Simulation summary

alpha-quartz germania (space group #152), nearest-neighbor Vac(O)–Vac(O) pair, charge +2, atom: Ge with 2 O at 1.80 to 1.83 Å, 1.3 Å from the defect / HSE06 ΔSCF on r2SCAN geometries (remark: such values missed their lab check; an unsure alignment) / change in germanium 2p binding energy from its perfect-crystal value 0.06 eV
commensurately grown Si0.5Ge0.5 on the (001) surface of silicon, Ge atom (bonded to 1 Si at 2.41 Å and 2 Ge at 2.45 to 2.52 Å; 2.1 Å from the defect's centre; 6.2 Å into the Si0.5Ge0.5 from the interface) at a Si vacancy (charge -1; spin moment 1 μB; 4.9 Å into the Si0.5Ge0.5 from the interface) in a stack / r2SCAN ΔSCF on HSE06 geometries (remark: atoms' shifts narrowly missed their lab check; one small model of the interface; the mean of any spin-split line) / defect-induced shift in the Ge 2p binding energy of the same atom -0.76 eV
GeO2 layer on the (001) surface of germanium, Ge atom (bonded to 4 Ge at 2.45 to 2.50 Å; 3.2 Å from the defect's centre; 2.0 Å into the Ge from the interface) at interstitial H (charge +1; 4.1 Å into the Ge from the interface) in a stack / PBEsol ΔSCF on HSE06 geometries (remark: atoms' shifts narrowly missed their lab check; one small model of the interface) / defect-induced shift in the Ge 2p binding energy of the same atom 0.25 eV / Ge 2p core-level shift in the initial-state approximation, with respect to the same atom in the absence of the defect 0.28 eV / core-hole screening contribution to the Ge 2p shift with respect to the same atom in the absence of the defect -0.03 eV